Formula; Case; Theory; Remark; Work function after adsorption [eV]
Ir(111) surface with a 1/4 ML (2×2) oxygen overlayer in fcc hollow sites; reacted Cl2 (split into 2 × Cl (on Ir)), θ = 0.98 nm⁻²; r2SCAN on r2SCAN+rVV10 geometries; other products may be lower; 6.07
clean Ru(0001) surface; adsorbed product of the step GaMe3 → GaMe2* + Me*, θ = 0.99 nm⁻²; r2SCAN on r2SCAN+rVV10 geometries; the product may have lower forms; 4.46
clean Mo(110) surface; adsorbed product of the step WCl5 → WCl4* + Cl*, θ = 0.89 nm⁻²; r2SCAN on r2SCAN+rVV10 geometries; the product may have lower forms; 4.45
RuAl(110) (clean surface); intact adsorbed CoCp2, θ = 1.00 nm⁻²; r2SCAN on r2SCAN+rVV10 geometries; "partly dissociated, with a bond stretched by over 18%; at best metastable, as a reacted form is lower"; 3.59